[RPBE on rescaled r2SCAN geometries] orthorhombic rhodium silicide (Pnma), C_i migration (remark: not checked against measurements): [100] migration barrier ΔE_mig without zero-point vibrational energy (ZPVE) = 1.12 eV, Em along [100] (incl. r2SCAN ZPE) = 1.08 eV